First-principles data

hexagonal Co5Si3 [#193], neutral Co vacancy (15-fold site), 32-atom cell, Co-rich by DFT (LDA) (remark: doubtful: it includes the strain energy of another functional's geometry) → formation energy 0.78 eV